DFT results

At the r²SCAN level, Sc5Zr5Bi6 [Amm2, #38] shows a shear modulus of 38.6 GPa, a Young's modulus of 101 GPa, a Poisson ratio of 0.30, a density of 8.29 g/cm³, a hydrostatic bulk modulus of 84.7 GPa and a universal anisotropy index of 0.47.
At the r²SCAN+rVV10 level, Li2CeBr6 [P-31m, #162] shows a shear modulus of 8.5 GPa, a Young's modulus of 21.7 GPa, a Poisson ratio of 0.27, a density of 4.14 g/cm³, a hydrostatic bulk modulus of 15.3 GPa and a universal anisotropy index of 1.2.
At the r²SCAN+rVV10 level, MnCr4Te8 [R-3m, #166] shows a shear modulus of 20.8 GPa, a Young's modulus of 53.5 GPa, a Poisson ratio of 0.29, a density of 6.27 g/cm³, a hydrostatic bulk modulus of 41.2 GPa and a universal anisotropy index of 0.55.
According to r²SCAN, Ba8IrPt2Ag [P2/m] has a shear modulus of 9.6 GPa, a Young's modulus of 25.2 GPa, a Poisson ratio of 0.31, a density of 5.54 g/cm³, a hydrostatic bulk modulus of 22.0 GPa and a universal anisotropy index of 0.45.
At the r²SCAN level, Zr3MoMn8 [P1, #1] shows a shear modulus of 76.2 GPa, a Young's modulus of 178 GPa, a Poisson ratio of 0.16, a density of 7.04 g/cm³, a hydrostatic bulk modulus of 88.3 GPa and a universal anisotropy index of 0.03.
At the r²SCAN level, Ba3Hf2TiO9 [P-3m1, #164] shows a shear modulus of 110 GPa, a Young's modulus of 273 GPa, a Poisson ratio of 0.24, a density of 7.64 g/cm³, a hydrostatic bulk modulus of 174 GPa and a universal anisotropy index of 0.01.
According to r²SCAN, YSc2RhIn3Ge2 [Amm2, #38] has a shear modulus of 56.9 GPa, a Young's modulus of 142 GPa, a Poisson ratio of 0.25, a density of 6.94 g/cm³, a hydrostatic bulk modulus of 94.8 GPa and a universal anisotropy index of 0.18.
According to r²SCAN, CuCo4GaSe8 [F-43m, #216] has a shear modulus of 50.7 GPa, a Young's modulus of 129 GPa, a Poisson ratio of 0.28, a density of 6.50 g/cm³, a hydrostatic bulk modulus of 96.8 GPa and a universal anisotropy index of 0.19.
According to r²SCAN+rVV10, CuMn5Te8 [F-43m, #216] has a shear modulus of 14.1 GPa, a Young's modulus of 39.0 GPa, a Poisson ratio of 0.38, a density of 6.06 g/cm³, a hydrostatic bulk modulus of 54.5 GPa and a universal anisotropy index of 0.55.
According to r²SCAN+U, Ba3YFe2O9 [P-3m1, #164] has a shear modulus of 73.8 GPa, a Young's modulus of 186 GPa, a Poisson ratio of 0.26, a density of 6.21 g/cm³, a hydrostatic bulk modulus of 129 GPa and a universal anisotropy index of 0.16.
At the r²SCAN level, BaNb8O14 [Pbam, #55] shows a shear modulus of 113 GPa, a Young's modulus of 283 GPa, a Poisson ratio of 0.25, a density of 6.39 g/cm³, a hydrostatic bulk modulus of 189 GPa and a universal anisotropy index of 0.23.
According to r²SCAN, CaPdAl [Pbcm, #57] has a shear modulus of 30.5 GPa, a Young's modulus of 79.6 GPa, a Poisson ratio of 0.30, a density of 4.61 g/cm³, a hydrostatic bulk modulus of 66.5 GPa and a universal anisotropy index of 1.2.
At the r²SCAN level, Ba2Ir2Ga2B [C2/m, #12] shows a shear modulus of 24.0 GPa, a Young's modulus of 61.1 GPa, a Poisson ratio of 0.27, a density of 8.03 g/cm³, a hydrostatic bulk modulus of 40.6 GPa and a universal anisotropy index of 1.2.
According to r²SCAN, Co2AlGe [P4/mmm, #123] has a shear modulus of 96.7 GPa, a Young's modulus of 249 GPa, a Poisson ratio of 0.29, a density of 7.83 g/cm³, a hydrostatic bulk modulus of 195 GPa and a universal anisotropy index of 0.17.
At the r²SCAN level, Ca2GaSi [P21/m, #11] shows a shear modulus of 37.4 GPa, a Young's modulus of 89.5 GPa, a Poisson ratio of 0.20, a density of 2.95 g/cm³, a hydrostatic bulk modulus of 48.6 GPa and a universal anisotropy index of 0.19.
At the r²SCAN level, K2Pt(IO3)6 [R-3] shows a shear modulus of 21.9 GPa, a Young's modulus of 52.4 GPa, a Poisson ratio of 0.20, a density of 5.28 g/cm³, a hydrostatic bulk modulus of 28.6 GPa and a universal anisotropy index of 0.35.
According to r²SCAN, Ti6Ga2C [P-62m, #189] has a shear modulus of 99.8 GPa, a Young's modulus of 243 GPa, a Poisson ratio of 0.22, a density of 5.48 g/cm³, a hydrostatic bulk modulus of 144 GPa and a universal anisotropy index of 0.16.
At the r²SCAN level, Sr4GaGe3 [Pmm2, #25] shows a shear modulus of 30.7 GPa, a Young's modulus of 73.5 GPa, a Poisson ratio of 0.20, a density of 4.51 g/cm³, a hydrostatic bulk modulus of 40.4 GPa and a universal anisotropy index of 0.14.
At the r²SCAN level, Cu4O(AsO4)2 [P-1] shows a shear modulus of 37.9 GPa, a Young's modulus of 97.3 GPa, a Poisson ratio of 0.28, a density of 5.01 g/cm³, a hydrostatic bulk modulus of 65.6 GPa and a universal anisotropy index of 1.6.
According to r²SCAN+U, Mn3GeO6 [R3, #146] has a shear modulus of 72.0 GPa, a Young's modulus of 191 GPa, a Poisson ratio of 0.32, a density of 5.33 g/cm³, a hydrostatic bulk modulus of 179 GPa and a universal anisotropy index of 0.53.
At the r²SCAN level, FePt2Ag [P4/mmm, #123] shows a shear modulus of 63.0 GPa, a Young's modulus of 169 GPa, a Poisson ratio of 0.34, a density of 15.2 g/cm³, a hydrostatic bulk modulus of 182 GPa and a universal anisotropy index of 0.62.
At the r²SCAN level, Sr2RhAuN [P4/mmm, #123] shows a shear modulus of 37.3 GPa, a Young's modulus of 96.0 GPa, a Poisson ratio of 0.29, a density of 7.41 g/cm³, a hydrostatic bulk modulus of 67.7 GPa and a universal anisotropy index of 1.9.
According to r²SCAN+rVV10, CsCdAsS3 [P21/c, #14] has a shear modulus of 10.1 GPa, a Young's modulus of 25.6 GPa, a Poisson ratio of 0.27, a density of 3.92 g/cm³, a hydrostatic bulk modulus of 17.5 GPa and a universal anisotropy index of 1.1.
At the r²SCAN level, Ba2ZrGeO6 [Fm-3m] shows a shear modulus of 107 GPa, a Young's modulus of 266 GPa, a Poisson ratio of 0.25, a density of 6.71 g/cm³, a hydrostatic bulk modulus of 175 GPa and a universal anisotropy index of 0.10.